B27 TiSi was studied in SevenNet-l3i5 (machine-learned potential), where its volume equals 14.9 Å³/atom.

Co₃NiSi₈ [Pm3̄m] was studied in DFT-PBEsol, where its volume equals 12.7 Å³/atom.